zincblende BP [No. 216], +1.5% uniaxial strain along [111] by MACE-MPA-0 (machine-learned potential) -> energy relative to the unstrained cell 2.641 meV/atom, uniaxial stress, positive in tension 4.801 GPa
zinc-blende ZnS [F-43m], +0.75% uniaxial strain along [111] by Stillinger-Weber (force field) -> energy relative to the unstrained cell 0.224 meV/atom, uniaxial stress, positive in tension 0.357 GPa
MgO [Fm-3m], +3% shear strain between [110] and [001] by DFT (PBE) -> energy relative to the unstrained cell 3.867 meV/atom, shear stress 4.302 GPa
B2NP [No. 115], +1% uniaxial strain along [001], other dimensions held by r2SCAN meta-GGA -> energy relative to the unstrained cell 1.296 meV/atom, uniaxial stress, positive in tension 5.169 GPa
ScAlN2 [R-3m], -1.6% biaxial strain in the (0001) plane by PET-OMAD-S+D3(BJ) (machine-learned potential) -> energy relative to the unstrained cell 8.761 meV/atom, mean in-plane stress, positive in tension -9.499 GPa
delafossite AgInO2 [R-3m], +2.4% biaxial strain in the (0001) plane by DFT (PBEsol) -> energy relative to the unstrained cell 9.204 meV/atom, mean in-plane stress, positive in tension 4.247 GPa
cooperite (PtS), +0.5% uniaxial strain along [001] by DFT (PBE) -> energy relative to the unstrained cell 0.256 meV/atom, uniaxial stress, positive in tension 0.867 GPa
perovskite MgKF3, +2.4% biaxial strain in the (001) plane by r²SCAN+rVV10 -> energy relative to the unstrained cell 6.444 meV/atom, mean in-plane stress, positive in tension 3.840 GPa
CsBr2F [P4/mmm], +2% biaxial strain in the (001) plane by PET-OMAD-S (machine-learned potential) -> energy relative to the unstrained cell 2.364 meV/atom, mean in-plane stress, positive in tension 0.556 GPa
GaAlAs2 [P3m1], +3.6% uniaxial strain along [0001] by GFN1-xTB (tight binding) -> energy relative to the unstrained cell 9.652 meV/atom, uniaxial stress, positive in tension 3.699 GPa
α-LiAlO2 [R-3m], -4.5% uniaxial strain along [0001] by PET-OMat-S (machine-learned potential) -> energy relative to the unstrained cell 13.68 meV/atom, uniaxial stress, positive in tension -12.35 GPa
Zn2STe [P3m1], -3% biaxial strain in the (0001) plane by DFT (PBE) -> energy relative to the unstrained cell 17.19 meV/atom, mean in-plane stress, positive in tension -3.656 GPa
hexagonal Li3P [P63/mmc], -1% biaxial strain in the (11-20) plane by PET-MAD-S 1.6+D3(BJ) (machine-learned potential) -> energy relative to the unstrained cell 1.083 meV/atom, mean in-plane stress, positive in tension -1.244 GPa
ZrSiC2 [P3m1], -4.5% biaxial strain in the (0001) plane by r2SCAN meta-GGA -> energy relative to the unstrained cell 47.21 meV/atom, mean in-plane stress, positive in tension -13.56 GPa
GaAs, +3% biaxial strain in the (111) plane by bond-order (force field) -> energy relative to the unstrained cell 18.93 meV/atom, mean in-plane stress, positive in tension 4.290 GPa
SnSi3 [No. 156], +2% biaxial strain in the (0001) plane, other dimensions held by r2SCAN meta-GGA -> energy relative to the unstrained cell 10.96 meV/atom, mean in-plane stress, positive in tension 3.572 GPa
InAl2BN4 [P-42m], -1% uniaxial strain along [001] by PET-MAD-S 1.6 (machine-learned potential) -> energy relative to the unstrained cell 0.694 meV/atom, uniaxial stress, positive in tension -2.139 GPa
rocksalt BaSe, -3% uniaxial strain along [111] by PET-OMat-S (machine-learned potential) -> energy relative to the unstrained cell 4.111 meV/atom, uniaxial stress, positive in tension -1.131 GPa
hcp Li [No. 194], +3% uniaxial strain along [0001], other dimensions held by DFT (PBE) (remark: doubtful: the k-mesh, or the interpolation on it, may be too coarse) -> energy relative to the unstrained cell 2.144 meV/atom, uniaxial stress, positive in tension 1.207 GPa
rocksalt PbSe [No. 225], -2.4% biaxial strain in the (001) plane by DFT (PBEsol) -> energy relative to the unstrained cell 16.68 meV/atom, mean in-plane stress, positive in tension -4.020 GPa
graphite (C) [P63/mmc], -1.2% biaxial strain in the (0001) plane by DFT-LDA -> energy relative to the unstrained cell 10.32 meV/atom, mean in-plane stress, positive in tension -16.62 GPa
BN [No. 216], +1% biaxial strain in the (001) plane, other dimensions held by MACE-MPA-0 (machine-learned potential) -> energy relative to the unstrained cell 3.356 meV/atom, mean in-plane stress, positive in tension 9.069 GPa
Ca3NSb [Pm-3m], +3.6% uniaxial strain along [001] by PBE+D3 -> energy relative to the unstrained cell 10.56 meV/atom, uniaxial stress, positive in tension 3.973 GPa
D022 Al3Ta, -3.6% biaxial strain in the (110) plane, other dimensions held by PET-OMAD-S (machine-learned potential) -> energy relative to the unstrained cell 45.45 meV/atom, mean in-plane stress, positive in tension -14.04 GPa